formula  method  remark  electron barrier [eV]  hole barrier [eV]
Fd-3m NdMg2(110) on I-42d SiO2(100)  r2SCAN+rVV10 with HSE06 band edges  this method failed a lab check: a barrier's change between two metals on one substrate; 4f levels left out  2.48  5.35
Pt(100) contact to BaHCl(001)  r2SCAN+rVV10 with HSE06 band edges  this method failed a lab check: a barrier's change between two metals on one substrate  2.59  1.85
TiAl(110) contact to SrAs(10$\bar{1}$0)  r2SCAN+rVV10 with HSE06 band edges  this method failed a lab check: a barrier's change between two metals on one substrate  -0.0576  0.629
NdPt$_2$(110) contact to YScO$_3$(100)  r2SCAN+rVV10 with HSE06 band edges  this method failed a lab check: a barrier's change between two metals on one substrate; 4f levels left out  2.70  3.60